## TaNbV2O6 (R3), W-for-Ta substitution (W_Ta), 1 in 4
r²SCAN results
density of states within about 0.4 eV of the Fermi level: 0.233 states/eV per atom
spin polarisation near the Fermi level: -54.16 %
net spin moment of the cell: 15 μB
largest spin moment on one atom: 2.136 μB

## Co3IrAl4 (Pmmm)
r²SCAN results
elastic Debye temperature: 580.3 K

## V2CdBr6 (C2/m)
HSE06+D3(BJ) results
largest spin moment on one atom: 2.686 μB

## Cu2NiSnO4 (P2/m)
PBEsol results
largest spin moment on one atom: 1.524 μB

## SrMgIrO6 (P312)
PBEsol results
volume: 13.7 Å³ per atom

## FeCo3B2 (Fmm2)
MACE-MPA-0 (machine-learned potential) results
bulk modulus: 235 GPa

## Nb3Au2 (I4/mmm), Bi substituting for Nb (next to 5 Au and 9 Nb), 1 in 15
r²SCAN results
density of states within about 0.4 eV of the Fermi level: 0.634 states/eV per atom

## Li6TaNbO8 (P-1)
RPA@r2SCAN results
remark: doubtful: it includes the strain energy of another functional's geometry
formation energy: -2.59 eV per atom

## Li2IrSi3 (P6_3/mmc), (10-10) face, 8.6 Å film
PBEsol results
density of states within about 0.2 eV of the Fermi level: 0.312 states/eV per atom

## Sn2AsTe (R3m), (11-20) surface, 6.1 Å film
HSE06 results
density of states within about 0.2 eV of the Fermi level: 0.295 states/eV per atom

## MgAg2Sn (P4/mmm), neutral Sn-on-Ag antisite defect (Sn_Ag), 32-atom cell, from the pure elements
optB88-vdW results
remark: doubtful: it includes the strain energy of another functional's geometry
formation energy: 0.83 eV

## AlTaSeS3 (C2/m)
r2SCAN+D3(BJ) results
formation energy: -1.08 eV per atom